HSE06 hybrid DFT run on monoclinic HfO2, pair made of an In atom occupying a Hf lattice site and a Cu interstitial (In_Hf–Cu_i) (remark: the host may rearrange around In_Hf–Cu_i(-3); some electrons of In_Hf–Cu_i(-3) may be the host's own; a lower state of In_Hf–Cu_i(-3) may be missing; shallow levels aren't counted) finished: lowest stable charge = -3 e